DFT results

According to DFT-PBEsol, Ba2TiFeO6 [Fm-3m] (remark: doubtful: the cell isn't fully relaxed) has a density of states N(E) averaged over approximately E$_{F}$ ± 0.4 eV of 0.354 states/eV per atom, a spin polarisation in the vicinity of the Fermi level of -73.11 % and a highest spin moment of any atom of 1.642 Bohr magnetons.